K5H4Cl (Immm) was studied in HSE06, where its lowest Γ-point phonon frequency excluding acoustic modes (imaginary reported as negative) equals 42.14 cm-1.
Within HSE06, tetragonal GaBF4 (I-42m, tetragonal) is found to have a ΔEf of -2.59 eV/atom.
Within r2SCAN+rVV10, trigonal HfSnPtSe6 (hafnium tin platinum selenide) (P312, trigonal) is found to have a mean atomic volume of 25.3 Å^3/atom.
Ba3BPO3 (P63/mmc) was studied in HSE06, where its calculated bandgap equals 2.27 eV.